First-principles data

At the MS1 level, Pt2Ta2Sr (space group I4/mmm) (remark: doubtful: it includes the strain energy of another functional's geometry) shows a formation energy of -0.4 eV per atom.
At the r²SCAN level, CdAg2GeS4 (space group I-42m) shows a formation energy of -0.5 eV per atom.
At the HSE level, ScRu2GeP (space group I4mm) shows a formation energy of -1.0 eV per atom.
At the GGA-PBEsol level, VNi2Ag (space group P4/mmm) shows a formation energy of 0.0 eV per atom.
According to rev-vdW-DF2, Zn2Pb3S2Te3 (space group Cm) has a formation energy of -0.4 eV per atom.
At the AM05 level, Rb2YBiTe4 (space group P2/m) shows a formation energy of -1.0 eV per atom.
At the LAK level, SnHfO4 (space group P-421m) (remark: doubtful: it includes the strain energy of another functional's geometry) shows a formation energy of -3.0 eV per atom.
According to r²SCAN, ordered Sn0.4Si0.2Ge0.4 (space group Imm2) has a formation energy of 0.1 eV per atom.
At the GGA-PBEsol level, AuLa2LiO2S2 (space group P-4m2) shows a formation energy of -2.3 eV per atom.
According to BLYP, MoZr2TiN4 (space group P3m1) (remark: doubtful: it includes the strain energy of another functional's geometry) has a formation energy of -1.0 eV per atom.
At the SCAN level, InCu2Rh (space group I-4m2) shows a formation energy of -0.1 eV per atom.
According to r²SCAN, ordered In0.75Ga0.125Al0.125Sb (space group R3m) has a formation energy of -0.2 eV per atom.
At the HSE level, NiO2F (space group C2221) shows a formation energy of -0.6 eV per atom.
According to AM05, In3AuBa (space group I4mm) has a formation energy of -0.5 eV per atom.
At the SOGGA11 level, ordered In0.5Ga0.5Te (space group P3m1) (remark: doubtful: it includes the strain energy of another functional's geometry) shows a formation energy of -0.3 eV per atom.
According to HSE, IrNbTaV (space group F-43m) has a formation energy of -0.5 eV per atom.
According to DFT-LDA, CdAg2GeSe2Te2 (space group C2) has a formation energy of -0.2 eV per atom.
At the rVV10 level, PbSrO2 (space group Pmc21) shows a formation energy of -2.1 eV per atom.
At the r²SCAN+SOC level, AlZn2Nb (space group P4/mmm) shows a formation energy of -0.3 eV per atom.
At the DFT-LDA level, Al5Ti (space group Cm) (remark: doubtful: it includes the strain energy of another functional's geometry) shows a formation energy of -0.2 eV per atom.
According to WC, CoMnLaP2 (space group I-4m2) (remark: doubtful: it includes the strain energy of another functional's geometry) has a formation energy of -1.1 eV per atom.
According to r²SCAN, SnIrNiTi (space group I-4m2) has a formation energy of -0.5 eV per atom.
At the SevenNet-l3i5 (machine-learned potential) level, Sn4SiGe3 (space group Pmm2) shows a formation energy of 0.1 eV per atom.
At the revTPSS level, Y2ScZrP4 (space group P2/m) (remark: doubtful: it includes the strain energy of another functional's geometry) shows a formation energy of -1.6 eV per atom.
According to RPA@PBEsol, hexagonal MnCoGe (space group P63/mmc) (remark: doubtful: it includes the strain energy of another functional's geometry) has a formation energy of -0.2 eV per atom.
According to r²SCAN+SOC, BiAcRb2S4 (space group P2/m) has a formation energy of -1.5 eV per atom.
According to r²SCAN, Cu3Ir4 (space group R3) has a formation energy of 0.1 eV per atom.
According to DFT-LDA, zinc metaborate (ZnB2O4) (space group C2/c) (remark: doubtful: it includes the strain energy of another functional's geometry) has a formation energy of -2.4 eV per atom.
According to GGA-PBEsol, GaRhTiMg (space group F-43m) has a formation energy of -0.5 eV per atom.
According to HSE, CuAg2RbS2 (space group I4/mmm) has a formation energy of -0.5 eV per atom.
At the PBEsol+SOC level, YLa2MgN (space group P4/mmm) (remark: doubtful: it includes the strain energy of another functional's geometry) shows a formation energy of -0.3 eV per atom.
According to r²SCAN, Lu3TeS2 (space group P-3m1) has a formation energy of -1.8 eV per atom.